Calculated properties

DFT-r2SCAN predicts that Ag$_2$ZnSiO$_4$ in Pc has a calculated band gap of 1.05 eV.
DFT-HSE06 predicts that LiAlMo2O8 in P-1 has a calculated band gap of 5.33 eV.
HSEsol gives ordered AgAlTe$_{1.5}$Se$_{0.5}$ in C2 a calculated band gap of 2.01 eV.
DFT-HSE06 predicts that chalcopyrite silver indium ditelluride has a calculated band gap of 0.99 eV. Experiment gives it a band gap of 0.93 eV.